{"formula": "YbAl2Si2", "sg": "P-3m1", "case": "(11-20) surface, 12.4 Å film", "xc": "PBEsol", "specific surface energy [J m⁻²]": 1.20}
{"formula": "cubic Nb2Ru6B (niobium ruthenium boride)", "sg": "Fm-3m, cubic", "case": "(1 1 1) surface plane, 4.5 Å thick", "xc": "BEEF-vdW", "remark": "doubtful: it includes the strain energy of another functional's geometry", "specific surface energy [J m⁻²]": 2.65}
{"formula": "monoclinic CoAl2Si2 (cobalt aluminum silicide)", "sg": "C2/m, monoclinic", "case": "(0 1 0) surface plane, 5.5 Å thick", "xc": "PBEsol", "specific surface energy [J m⁻²]": 1.56}
{"formula": "Pd5CuIn4", "sg": "P4/mmm", "case": "(110) surface, 4.5 Å film", "xc": "PBEsol", "specific surface energy [J m⁻²]": 1.06}
{"formula": "tetragonal Sc4BBi2", "sg": "I4/mmm, tetragonal", "case": "(0 0 1) surface plane, 22.4 Å thick", "xc": "LDA", "remark": "doubtful: it includes the strain energy of another functional's geometry", "specific surface energy [J m⁻²]": 0.67}
{"formula": "tetragonal CaPdBN", "sg": "P4/nmm, tetragonal", "case": "(1 0 0) surface plane, 16.8 Å thick", "xc": "PBEsol", "specific surface energy [J m⁻²]": 1.39}
{"formula": "Pb2AuI7", "sg": "P-1", "case": "(100) surface, 4.3 Å film", "xc": "PET-OMAD-S (machine-learned potential)", "specific surface energy [J m⁻²]": 0.09}
{"formula": "V3C", "sg": "Pmmn", "case": "(100) surface, 4.1 Å film", "xc": "HISS", "remark": "doubtful: it includes the strain energy of another functional's geometry", "specific surface energy [J m⁻²]": 2.57}
{"formula": "tetragonal Ta3W2Mo intermetallic", "sg": "P4/mmm, tetragonal", "case": "(1 1 0) surface plane, 6.8 Å thick", "xc": "r2SCAN", "specific surface energy [J m⁻²]": 3.09}
{"formula": "rhombohedral La4ZnAl2 intermetallic", "sg": "R-3m, rhombohedral", "case": "(10-11) surface plane, 13.4 Å thick", "xc": "PBEsol", "specific surface energy [J m⁻²]": 1.03}
{"formula": "orthorhombic FrHPo", "sg": "Amm2, orthorhombic", "case": "(0 1 0) surface plane, 6.2 Å thick", "xc": "PBEsol", "specific surface energy [J m⁻²]": 0.15}
{"formula": "VRh", "sg": "P4/mmm", "case": "(110) surface, 9.5 Å film", "xc": "HISS", "remark": "doubtful: it includes the strain energy of another functional's geometry", "specific surface energy [J m⁻²]": 2.65}
{"formula": "orthorhombic ScPt2Si (scandium platinum silicide)", "sg": "Cmcm, orthorhombic", "case": "(0 1 0) surface plane, 4.9 Å thick", "xc": "vdW-DF-cx", "remark": "doubtful: it includes the strain energy of another functional's geometry", "specific surface energy [J m⁻²]": 2.27}
{"formula": "monoclinic CaLaCuTe3 (calcium lanthanum copper telluride)", "sg": "P21/m, monoclinic", "case": "(0 1 0) surface plane, 8.6 Å thick", "xc": "r2SCAN", "specific surface energy [J m⁻²]": 0.56}
{"formula": "hexagonal Mg4IrPdIn2 intermetallic", "sg": "P-6m2, hexagonal", "case": "(11-20) surface plane, 9.2 Å thick", "xc": "MACE-MPA-0 (machine-learned potential)", "specific surface energy [J m⁻²]": 0.82}
{"formula": "hexagonal LaRhGa intermetallic", "sg": "P-62m, hexagonal", "case": "(10-10) surface plane, 6.1 Å thick", "xc": "HSE06", "remark": "doubtful: it includes the strain energy of another functional's geometry", "specific surface energy [J m⁻²]": 1.09}